| formula | system | functional | remark | ⁶¹Ni anisotropic hyperfine interaction constant b (A_∥ = a + 2b) [MHz] |
|---|---|---|---|---|
| monoclinic hafnium dioxide | Ni at an interstitial site, charge -1, spin 1/2, about C1 symmetry, nucleus: Ni with 3 O at 1.94 to 2.14 Å and 5 Hf at 2.56 to 2.71 Å, part of the defect and with the most spin | HSE06 | transition-metal guests' couplings missed their lab check; this charge is never the stable one; the orbital term is left out, and may be large | 50.9 |